DFT-r2SCAN predicts that CuIr$_{2}$Mg$_{5}$ in Pbam has a mean Bader charge (Mg) of 1.55 e, a mean Bader charge (Ir) of -3.11 e and a mean Bader charge (Cu) of -1.52 e.

DFT-r2SCAN predicts that Ga$_{9}$Zn$_{2}$Ba$_{3}$ in Immm has a volume of 22.7 Å³/atom.

DFT-r2SCAN predicts that Pt$_{4}$Ac$_{3}$Si$_{2}$ in C2/m has a plasma frequency of 3.14 eV, a rms Fermi velocity of 3.99 ×10⁵ m/s, a resistivity times mean free path of 23.0 ×10⁻¹⁶ Ω m², a lowest plasma frequency of 2.19 eV, a highest plasma frequency of 3.86 eV and a resistivity times mean free path along best axis of 17.4 ×10⁻¹⁶ Ω m².

GW (G0W0@r²SCAN) gives ScSbSe$_{3}$ in R3m a computed least direct gap of 1.31 eV, a quasiparticle weight at valence top of 0.76, a quasiparticle weight at conduction bottom of 0.78, a computed band gap with spin-orbit coupling of 1.06 eV and a computed least direct gap with spin-orbit coupling of 1.06 eV.

DFT-r2SCAN predicts that Y2Ni4PtGe3 in P-4m2 has a states at Fermi level with spin-orbit coupling of 0.66 per eV per atom.

DFT-r2SCAN gives Sn$_{3}$Pt$_{4}$MnSr$_{2}$ in P$\bar{4}$m2 a formation energy of -0.82 eV/atom.

DFT-r2SCAN predicts that HfScGe$_{4}$ in Amm2 has a permittivity at 633 nm (ε1) of -2.1 and a permittivity at 633 nm (ε2) of 23.

DFT-r2SCAN gives Mo$_{3}$NbTa$_{4}$ in Pmmm a field gradient Vzz (Nb) of 0.87 ×10²¹ V/m², a field gradient's asymmetry (Nb) of 0.69, a quadrupole coupling size (Nb) of 6.71 MHz and a highest NQR line (Nb) of 1.07 MHz.

DFT-r2SCAN gives Ir$_{3}$La$_{7}$ in P6$_{3}$mc an elastic constant (C11) of 78.9 GPa, an elastic constant (C12) of 42.6 GPa, an elastic constant (C13) of 36.3 GPa, an elastic constant (C33) of 68.7 GPa and an elastic constant (C44) of 13.2 GPa.

DFT-r2SCAN predicts that InNa$_{5}$Ge$_{2}$ in P2$_{1}$/m has a volume of 27.8 Å³/atom.

DFT-r2SCAN gives CuTa$_{2}$Si in Amm2 a formation energy of -0.37 eV/atom.

DFT-r2SCAN predicts that Ac$_{2}$H$_{4}$Te in R$\bar{3}$m has an electron effective mass of 1.10 m_e.

DFT-r2SCAN predicts that tetragonal Cu2Si2Sm in I4/mmm has a mean Bader charge (Sm) of 1.55 e, a mean Bader charge (Cu) of -0.30 e and a mean Bader charge (Si) of -0.47 e.

DFT-r2SCAN predicts that CaAgGe in Imm2 has an interband ε2 (3 eV) of 16 and an interband ε2 (5 eV) of 5.4.

DFT-r2SCAN predicts that Ag$_{2}$ZrSc$_{3}$ in P4/mmm has a shear modulus of 38.0 GPa, a Young's modulus of 98.6 GPa, a Poisson ratio of 0.30, a density of 5.77 g/cm³, a hydrostatic bulk modulus of 81.4 GPa and a universal anisotropy index of 0.40.

DFT-r2SCAN predicts that Zn$_{4}$Cu$_{4}$Pd in I4/mmm has a volume of 12.8 Å³/atom.